compound & system & functional & remark & stiffness coefficient C44 [GPa] & stiffness coefficient C55 [GPa] & stiffness coefficient C66 [GPa] \\
\hline
Si-alloyed polar Pca2₁ HfO$_2$ with Si on 6.25% of cation sites & single-domain (111) epitaxial film at -1% in-plane biaxial strain, single Hf$_{30}$Si$_2$O$_{64}$ SQS, 1 ∥ long axis, 3 ∥ polarization defined relative to the fluorite phase & GGA-PBEsol & not checked against measurements & 80 & 61 & 95 \\
polar orthorhombic (Pca21) HfO2 with La on 6.25% of the cation sites and compensating vacancies on 1.56% of the O sites & (111) film at -1% biaxial strain, one quasi-random Hf30La2O63 cell, single domain, axis 1 the long one and 3 along the polarization as counted from fluorite & GGA-PBEsol & not checked against measurements & 87 & 82 & 117 \\
gadolinium-doped Hf$_{0.5}$Zr$_{0.5}$O$_2$ in the polar Pca2_1 phase, Gd on 6.25% of cation sites with compensating V_O on 1.56% of O sites & single-domain (001) epitaxial film at 0% in-plane biaxial strain, single Hf$_{15}$Zr$_{15}$Gd$_2$O$_{63}$ SQS, 1 ∥ long axis, 3 ∥ polarization defined relative to the fluorite phase & r²SCAN+rVV10 & not checked against measurements & 87 & 82 & 117 \\
polar orthorhombic (Pca21) Hf$_{0.5}$Zr$_{0.5}$O$_2$ with Y on 6.25% of the cation sites and Ta on 6.25% of the cation sites & single-domain (001) epitaxial film at +2% in-plane biaxial strain, single Hf$_{14}$Zr$_{14}$Y$_2$Ta$_2$O$_{64}$ SQS, 1 ∥ long axis, 3 ∥ polarization defined relative to the fluorite phase & GGA-PBEsol & not checked against measurements & 79 & 65 & 99 \\
calcium-doped Hf$_{0.5}$Zr$_{0.5}$O$_2$ in the polar Pca2_1 phase, Ca on 3.12% of cation sites with compensating V_O on 1.56% of O sites & single-domain (001) epitaxial film at -2% in-plane biaxial strain, single Zr$_{16}$Hf$_{15}$CaO$_{63}$ SQS, 1 ∥ long axis, 3 ∥ polarization defined relative to the fluorite phase & r²SCAN & not checked against measurements & 90 & 91 & 133 \\
magnesium-doped ZrO$_2$ in the polar Pca2_1 phase, Mg on 3.12% of cation sites with compensating V_O on 1.56% of O sites & single-domain (111) epitaxial film at -3% in-plane biaxial strain, single Zr$_{31}$MgO$_{63}$ SQS, 1 ∥ long axis, 3 ∥ polarization defined relative to the fluorite phase & r²SCAN & not checked against measurements & 82 & 83 & 118 \\
polar orthorhombic (Pca2_1) ZrO$_2$, Al on 6.25% of cation sites, compensating O vacancies on 1.56% of O sites, uncompensated O vacancies on 3.12% of O sites & zero stress, single Zr$_{30}$Al$_2$O$_{61}$ SQS, single domain, axis 1 ∥ long axis, axis 3 ∥ P (fluorite reference) & GGA-PBEsol & not checked against measurements & 69 & 60 & 97 \\
polar orthorhombic (Pca21) HfO2 & (111) film at -1% biaxial strain, single domain, axis 1 the long one and 3 along the polarization as counted from fluorite & LDA & not checked against measurements & 99 & 108 & 151 \\